{"compound": "wurtzite zinc(II) oxide", "system": "complex of a Cu atom occupying a Zn lattice site and a N atom occupying an O lattice site, lowest-energy configuration for each charge state", "method": "hybrid DFT (HSE06)", "remark": "not checked against measurements", "hydrostatic strain-induced shift in formation energy for charge state q = -1 at ΔV/V = -1.5%, with EF at the valence band maximum [meV]": 4, "hydrostatic strain-induced shift in formation energy for charge state q = -1 at ΔV/V = +1.5%, with EF at the valence band maximum [meV]": -7, "change in defect formation energy at -2% biaxial strain in the (001) plane for charge state -1, with the Fermi level at the VBM [meV]": 38, "change in defect formation energy at +2% biaxial strain in the (001) plane for charge state -1, with the Fermi level at the VBM [meV]": -44, "formation enthalpy change of the defect in charge state -1 with uniaxial loading along [100] to -1% strain, preferred orientation, Fermi energy at the valence-band edge [meV]": -12, "formation enthalpy change of the defect in charge state -1 with uniaxial loading along [100] to +1% strain, preferred orientation, Fermi energy at the valence-band edge [meV]": -23}
{"compound": "magnesia", "space_group": "Fm-3m", "system": "complex of a Ga atom occupying a Mg lattice site and a Sc atom occupying a Mg lattice site, lowest-energy configuration for each charge state", "method": "hybrid DFT (HSE06)", "remark": "the supercell may bias an open shell's anisotropy; not checked against measurements", "hydrostatic strain-induced shift in formation energy for charge state q = -1 at ΔV/V = -1.5%, with EF at the valence band maximum [meV]": 304, "hydrostatic strain-induced shift in formation energy for charge state q = -1 at ΔV/V = +1.5%, with EF at the valence band maximum [meV]": -297, "change in defect formation energy at -2% biaxial strain in the (001) plane, most favorable orientation, charge state -1, Fermi level at the VBM [meV]": 473, "formation enthalpy change of the defect in charge state -1 with uniaxial loading along [110] to -1% strain, preferred orientation, Fermi energy at the valence-band edge [meV]": 43, "formation enthalpy change of the defect in charge state -1 with uniaxial loading along [110] to +1% strain, preferred orientation, Fermi energy at the valence-band edge [meV]": -202}
{"compound": "alpha-germanium", "system": "Nb at a substitutional site, lowest-energy configuration for each charge state", "method": "hybrid DFT (HSE06)", "hydrostatic strain-induced shift in formation energy for charge state q = -1 at ΔV/V = -1.5%, with EF at the valence band maximum [meV]": 73, "hydrostatic strain-induced shift in formation energy for charge state q = -1 at ΔV/V = +1.5%, with EF at the valence band maximum [meV]": -71, "change in defect formation energy at -2% biaxial strain in the (001) plane, most favorable orientation, charge state -1, Fermi level at the VBM [meV]": 3, "change in defect formation energy at +2% biaxial strain in the (001) plane, most favorable orientation, charge state -1, Fermi level at the VBM [meV]": -317, "formation enthalpy change of the defect in charge state -1 with uniaxial loading along [110] to -1% strain, preferred orientation, Fermi energy at the valence-band edge [meV]": -41, "formation enthalpy change of the defect in charge state -1 with uniaxial loading along [110] to +1% strain, preferred orientation, Fermi energy at the valence-band edge [meV]": -77}
{"compound": "4H-silicon carbide", "system": "complex of a Be atom occupying a Si lattice site and a N atom occupying a C lattice site, lowest-energy configuration for each charge state", "method": "hybrid DFT (HSE06)", "remark": "not checked against measurements", "hydrostatic strain-induced shift in formation energy for charge state q = -1 at ΔV/V = -1.5%, with EF at the valence band maximum [meV]": -87, "hydrostatic strain-induced shift in formation energy for charge state q = -1 at ΔV/V = +1.5%, with EF at the valence band maximum [meV]": 77, "change in defect formation energy at -2% biaxial strain in the (001) plane for charge state -1, with the Fermi level at the VBM [meV]": -341, "change in defect formation energy at +2% biaxial strain in the (001) plane for charge state -1, with the Fermi level at the VBM [meV]": 107, "formation enthalpy change of the defect in charge state -1 with uniaxial loading along [100] to -1% strain, preferred orientation, Fermi energy at the valence-band edge [meV]": -116, "formation enthalpy change of the defect in charge state -1 with uniaxial loading along [100] to +1% strain, preferred orientation, Fermi energy at the valence-band edge [meV]": 6}
{"compound": "β-gallium(III) oxide", "system": "complex of a Ca atom occupying a Ga lattice site and a Cl atom occupying an O lattice site, lowest-energy configuration for each charge state", "method": "hybrid DFT (HSE06)", "remark": "the supercell may bias an open shell's anisotropy; not checked against measurements", "hydrostatic strain-induced shift in formation energy for charge state q = +2 at ΔV/V = -1.5%, with EF at the valence band maximum [meV]": 336, "hydrostatic strain-induced shift in formation energy for charge state q = +2 at ΔV/V = +1.5%, with EF at the valence band maximum [meV]": -340, "change in defect formation energy at -2% biaxial strain in the (001) plane for charge state +2, with the Fermi level at the VBM [meV]": 652, "change in defect formation energy at +2% biaxial strain in the (001) plane for charge state +2, with the Fermi level at the VBM [meV]": -547, "change in defect formation energy at -1% strain under uniaxial stress along [100], charge state +2, Fermi level at the VBM [meV]": 66, "change in defect formation energy at +1% strain under uniaxial stress along [100], charge state +2, Fermi level at the VBM [meV]": -66}
{"compound": "wurtzite aluminum nitride", "system": "complex of a Hf atom occupying an Al lattice site and a Ti atom occupying an Al lattice site, lowest-energy configuration for each charge state", "method": "hybrid DFT (HSE06)", "remark": "not checked against measurements", "hydrostatic strain-induced shift in formation energy for charge state q = +1 at ΔV/V = -1.5%, with EF at the valence band maximum [meV]": 243, "hydrostatic strain-induced shift in formation energy for charge state q = +1 at ΔV/V = +1.5%, with EF at the valence band maximum [meV]": -236, "change in defect formation energy at -2% biaxial strain in the (001) plane for charge state +1, with the Fermi level at the VBM [meV]": 538, "change in defect formation energy at +2% biaxial strain in the (001) plane for charge state +1, with the Fermi level at the VBM [meV]": -557, "formation enthalpy change of the defect in charge state +1 with uniaxial loading along [100] to -1% strain, preferred orientation, Fermi energy at the valence-band edge [meV]": 84, "formation enthalpy change of the defect in charge state +1 with uniaxial loading along [100] to +1% strain, preferred orientation, Fermi energy at the valence-band edge [meV]": -112}
{"compound": "polar orthorhombic hafnia", "space_group": "Pca21", "system": "complex of a Sc atom occupying a Hf lattice site and a Si atom occupying a Hf lattice site, lowest-energy configuration for each charge state", "method": "hybrid DFT (HSE06)", "remark": "not checked against measurements", "hydrostatic strain-induced shift in formation energy for charge state q = -1 at ΔV/V = -1.5%, with EF at the valence band maximum [meV]": -74, "hydrostatic strain-induced shift in formation energy for charge state q = -1 at ΔV/V = +1.5%, with EF at the valence band maximum [meV]": 17, "change in defect formation energy at -2% biaxial strain in the (001) plane for charge state -1, with the Fermi level at the VBM [meV]": -339, "change in defect formation energy at +2% biaxial strain in the (001) plane for charge state -1, with the Fermi level at the VBM [meV]": -37, "change in defect formation energy at -1% strain under uniaxial stress along [100], charge state -1, Fermi level at the VBM [meV]": -37, "change in defect formation energy at +1% strain under uniaxial stress along [100], charge state -1, Fermi level at the VBM [meV]": 12}
{"compound": "zinc-blende boron arsenide", "system": "Sn atom occupying a B lattice site, lowest-energy configuration for each charge state", "method": "hybrid DFT (HSE06)", "remark": "not checked against measurements", "hydrostatic strain-induced shift in formation energy for charge state q = +1 at ΔV/V = -1.5%, with EF at the valence band maximum [meV]": 337, "hydrostatic strain-induced shift in formation energy for charge state q = +1 at ΔV/V = +1.5%, with EF at the valence band maximum [meV]": -327, "change in defect formation energy at -2% biaxial strain in the (001) plane for charge state +1, with the Fermi level at the VBM [meV]": 796, "change in defect formation energy at +2% biaxial strain in the (001) plane for charge state +1, with the Fermi level at the VBM [meV]": -467, "change in defect formation energy at -1% strain under uniaxial stress along [110], charge state +1, Fermi level at the VBM [meV]": 236, "change in defect formation energy at +1% strain under uniaxial stress along [110], charge state +1, Fermi level at the VBM [meV]": -117}
{"compound": "baddeleyite (zirconium dioxide)", "system": "complex of a N atom occupying an O lattice site and an Y atom occupying a Zr lattice site, lowest-energy configuration for each charge state", "method": "hybrid DFT (HSE06)", "remark": "not checked against measurements", "hydrostatic strain-induced shift in formation energy for charge state q = +4 at ΔV/V = -1.5%, with EF at the valence band maximum [meV]": 318, "hydrostatic strain-induced shift in formation energy for charge state q = +4 at ΔV/V = +1.5%, with EF at the valence band maximum [meV]": -362, "change in defect formation energy at -2% biaxial strain in the (001) plane for charge state +4, with the Fermi level at the VBM [meV]": -30, "change in defect formation energy at +2% biaxial strain in the (001) plane for charge state +4, with the Fermi level at the VBM [meV]": -402, "change in defect formation energy at -1% strain under uniaxial stress along [100], charge state +4, Fermi level at the VBM [meV]": 38, "change in defect formation energy at +1% strain under uniaxial stress along [100], charge state +4, Fermi level at the VBM [meV]": -53}